rock salt AgCl, uniaxial strain ε = +1.5% along [110] / PBEsol+D3 (remark: doubtful) / harmonic mean of the directional hole effective masses 0.606 m_e
FeAsS in P21/c / WC (remark: doubtful) / harmonic mean of the directional hole effective masses 2.285 m_e
SnGe2SiO8 in Pmmm, #47 / GGA-PBEsol / harmonic mean of the directional hole effective masses 1.383 m_e
Ga2AlN3 in Cmcm, #63 / LDA / harmonic mean of the directional hole effective masses 0.428 m_e
defect chalcopyrite Ga2ZnSe4, +2% equibiaxial strain in (001) / GGA-PBE / harmonic mean of the directional hole effective masses 0.309 m_e
zinc blende AlP in F-43m, #216, ε_biax = +1.6% in the (001) plane, all other strains zero / LDA / harmonic mean of the directional hole effective masses 0.390 m_e
GaTlSeTe in Fmmm, #69 / r²SCAN / harmonic mean of the directional hole effective masses 0.386 m_e
PbSnSSe in Pm, #6, uniaxial strain ε = -1.5% along [010] / TPSS (remark: doubtful: the k-points may have missed a band edge, or a crossing of bands) / harmonic mean of the directional hole effective masses 0.499 m_e
ZnCa2O2Cl2 in I4/mmm, #139, at p = 5 GPa / GGA-PBEsol / harmonic mean of the directional hole effective masses 0.691 m_e
Al2GaN3 in P3m1, #156, -3% equibiaxial strain in (0001) / GLLB-SC / harmonic mean of the directional hole effective masses 0.779 m_e
BaK2S2 in P-3m1 / GGA-PBEsol (remark: doubtful) / harmonic mean of the directional hole effective masses 2.461 m_e / v_t (polycrystal) 2.185 km s⁻¹ / Debye temperature Θ_D from the average sound velocity 229.3 K
ScAlO3 in R3, R3 order with 50% unlike pairs / GGA-PBEsol (remark: doubtful) / harmonic mean of the directional hole effective masses 1.401 m_e
Zn2SSe in R3m, at 1 GPa / GGA-PBEsol / harmonic mean of the directional hole effective masses 0.280 m_e
orthorhombic SiP2 in Pbam, +1.5% shear strain between [010] and [001] / PBE+D3(BJ) / harmonic mean of the directional hole effective masses 0.397 m_e / strain energy 0.254 meV atom⁻¹ / shear stress 0.285 GPa
GeSi3O8 in P3, at 6 GPa / GGA-PBEsol / harmonic mean of the directional hole effective masses 1.809 m_e
GaIn2Sc2N5 in Cm, #8 / GGA-PBEsol / harmonic mean of the directional hole effective masses 0.470 m_e
Al2GaIn4P7 in R3m, #160, uniaxial strain ε = -3% along [0001] / GGA-PBEsol / harmonic mean of the directional hole effective masses 0.221 m_e / strain energy 8.186 meV atom⁻¹ / uniaxial stress σ (positive in tension) -3.700 GPa
RbAgO in P4/nmm / GGA-PBEsol (remark: doubtful) / harmonic mean of the directional hole effective masses 2.806 m_e
GeSi2N4 in Pm, #6, ε_biax = +2.4% in the (100) plane, all other strains zero / GGA-PBE / harmonic mean of the directional hole effective masses 1.173 m_e / average in-plane stress (tensile positive) 11.19 GPa
ZrGeSiN4 in Pm, #6 / GGA-PBE / harmonic mean of the directional hole effective masses 1.583 m_e
KLaZr2O6 in Pmm2 / LDA (remark: doubtful) / harmonic mean of the directional hole effective masses 1.985 m_e
WS2, nanosheet / GFN1-xTB (tight binding) / harmonic mean of the directional hole effective masses 0.667 m_e / mean 2D Young's modulus 112.7 N/m
HfSi5C6 in P3m1, #156 / GFN1-xTB (tight binding) (remark: doubtful) / harmonic mean of the directional hole effective masses 1.824 m_e
BiLi6KO6 in R-3m, #166 / PBE+D4 / harmonic mean of the directional hole effective masses 1.769 m_e